crystal  system  functional  WF [eV]
NbS2 (niobium(IV) sulfide)  2D form, +2% in-plane uniaxial strain perpendicular to the shortest lattice vector  DFT-r2SCAN  5.4
PdNb2Se6  2D form  DFT-PBEsol  5.2